We ran DFT (PBE) on a free-standing 2D crystal of TiZrS₂Se₂ (+2% uniaxial strain in its plane, at right angles to a shortest lattice vector) and found that its total energy per atom referenced to zero strain is 3.262 meV/atom and its uniaxial stress as force per unit width (positive for tension) is 1.372 N/m.
We ran PBE+U on the chromium mercury oxide Cr₇HgO₁₂ (R3̄) and found that its magnetic moment is 1.00 μB/atom.
We ran WC on AlGaBP₃ (C222₁) and found that its calculated lowest direct bandgap is 1.336 eV.
We ran optB88-vdW on BiZrBaNaO₆ (F4̄3m) and found that its formation enthalpy is -2.42 eV/atom.
When Mn2As (P4/nmm) (spins ferromagnetic) is calculated with PBE+rVV10L, the electronic DOS in a window of about ±0.2 eV centered on the Fermi energy is 0.550 states/eV per atom, the spin polarisation in the vicinity of the Fermi level is -35.77 % and the largest on-site spin moment is 2.935 Bohr magnetons. In the lab, Mn2As (P4/nmm) shows an ordered moment of 3.7 μB (for Mn, site I, neutron diffraction).
When Ga₄TeSeS₂ (P3m1) (+0.8% biaxial strain in the (0001) plane) is calculated with PBE+D3(BJ), the total energy per atom referenced to zero strain is 0.926 meV/atom and the half-trace of the in-plane stress tensor (compression negative) is 0.851 GPa.
We ran PET-OMat-S (machine-learned potential) on Ag₃In intermetallic (Pm3̄m) (on the lattice of Cd3In) (remark: without LO-TO splitting) and found that its highest Γ-point phonon frequency is 57 cm^-1.
When GeSi₂ (Cm) is calculated with GFN1-xTB (tight binding), the V/N is 22.8 A^3/atom.
We ran MACE-MPA-0 (machine-learned potential) on Li2PtOsO6 (R-3) and found that its V/N is 10.3 A^3/atom.
When Ru₂FePb intermetallic (Fm3̄m) is calculated with DFT (PBEsol), the magnetic moment is 1.05 μB/atom.
We ran DFT-LDA on ordered Sn₀.₅Ge₀.₂₅Si₀.₂₅ (P4̄m2) (at 4.5 GPa) and found that its calculated lowest direct bandgap is 0.442 eV.
When ordered Ge₀.₇₅Si₀.₂₅O₂ (Cmmm) (+1% biaxial strain in the (001) plane) is calculated with rigid-ion Morse (force field), the total energy per atom referenced to zero strain is 2.662 meV/atom and the half-trace of the in-plane stress tensor (compression negative) is 4.546 GPa.